Simulation summary

Formula, Space group, System, Functional, Remark, Result
Zr5TiO3, P31m, -, PBEsol+DMFT, -, maximum PM-phase persistent d-shell moment 0.063 μB; maximum short-time (τ = 0) d-shell moment 1.492 μB; quasi-particle mass in units of the bare band mass 1.050
Gd2O3, "C2/m, No. 12", same cell size and shape as In2O3, DFT (r2SCAN), -, maximum spin magnetic moment on a single atom 6.865 μB
IrCu3Ag2, "P-3m1, No. 164", -, DFT (r2SCAN), -, atomic volume 13.9 Å^3/atom
Cd2PbSTe2, "P3m1, No. 156", -, PET-OMat-S (machine-learned potential), -, atomic volume 35.8 Å^3/atom
AlBiS2, "P2/c, No. 13", -, OFR2, -, atomic volume 21.6 Å^3/atom
MgPb2SnSe4, "C2/m, No. 12", -, hybrid DFT (HSE06), -, lattice parameter a 14.05 angstrom; unit-cell parameter b 4.209 angstrom; lattice parameter c 7.337 angstrom; D_calc 6.790 g cm⁻³; average distance from each atom to its closest neighbor 2.873 angstrom; angle between the a and c axes of the conventional cell 100.3 deg
MgZnIn, "F-43m, No. 216", -, DFT (r2SCAN), -, intrinsic resistivity at 300 K 6.1 micro-ohm cm
Sc4Hf2AlInC2, "I4/mmm, No. 139", -, HISS+SOC, -, electronic density of states near the Fermi level (within about 0.4 eV) 0.319 states/eV per atom; mixing enthalpy with respect to P4/mmm Sc2HfInC and P4/mmm Sc2HfAlC 1.262 meV per atom
Ta5Pt2, I4/mmm, -, hybrid DFT (HSE06), -, electronic density of states near the Fermi level (within about 0.2 eV) 0.642 states/eV per atom
Ag3Ge, "Pm-3m, No. 221", -, DFT (r2SCAN), -, atomic volume 17.4 Å^3/atom
Rb2Cu2HfS4, "C222, No. 21", "ε_[001] = +3%, uniaxial", r2SCAN+SOC, -, ΔE vs. the undeformed cell 4.461 meV per atom; σ_uniaxial (tensile > 0) 1.941 GPa
ZrCl4, "I-42m, No. 121", 2 GPa, rVV10, without LO-TO splitting, highest phonon wavenumber at q = 0 (without LO–TO splitting) 401 cm^-1
SrLa2Se2F4, I4/mmm, -, DFT-PBEsol, doubtful, total (electronic + ionic) dielectric constant 14.8
YSc2In2N5, "R-3m, No. 166", (0001) in-plane biaxial strain of -0.75%, DFT-PBEsol, -, ΔE vs. the undeformed cell 1.967 meV per atom; half-trace of the in-plane stress tensor (compression negative) -3.243 GPa
Ca2AuAl7, "P-4m2, No. 115", -, DFT-PBEsol, -, atomic volume 20.2 Å^3/atom
Ta4CoSi, I422, -0.8% uniaxial strain along [110], r2SCAN+rVV10, -, electronic density of states near the Fermi level (within about 0.2 eV) 0.838 states/eV per atom; ΔE vs. the undeformed cell 0.965 meV per atom; σ_uniaxial (tensile > 0) -2.623 GPa